First-principles data

## rock salt LiBr (Fm-3m, #225), under 6 GPa
GW (G₀W₀@PBE) results
calculated minimum direct energy gap: 7.930 eV
observed: LiBr (NaCl structure, Fm-3m) at ambient pressure: band gap = 7.95 eV

## MoTiN2 (P4/mmm)
PW91+SOC results
electronic DOS in a window of about ±0.2 eV centered on the Fermi energy: 0.581 states/eV per atom
average electron speed at the Fermi level: 5.475 10⁵ m/s

## Ta2NbSi6 (C222, #21)
WC results
remark: doubtful: the average over energy may be far from the value at the Fermi level itself, and can even change the other way
electronic DOS in a window of about ±0.2 eV centered on the Fermi energy: 0.372 states/eV per atom

## Ga4AlP5 (Cm, #8), (001) plane strained biaxially by +1%
WC results
calculated bandgap energy: 1.42 eV

## Cu12Sn2SiGe (Fmm2, #42), (010) plane strained biaxially by -2%
DFT (PBE) results
a-axis lattice constant: 8.335 angstrom
cell length b: 11.37 angstrom
c-axis length: 9.107 angstrom
mass density: 8.471 g/cc
mean NN distance: 2.569 angstrom
shortest bond length from Ge to its first coordination sphere: 2.586 angstrom

## Cd3Hg3S5Se (P3m1, #156)
MACE-MPA-0 (machine-learned potential) results
bulk modulus B_0: 48 GPa

## W3Mo5N8 (P-3m1, #164)
revTPSS results
calculated bandgap energy: 0.00 eV

## TlGaSeTe (Amm2)
DFT (PBE) results
hole effective mass m_h* harmonically averaged over directions: 0.611 m₀
relative energy vs. Fmmm ordering: 1.407 meV per atom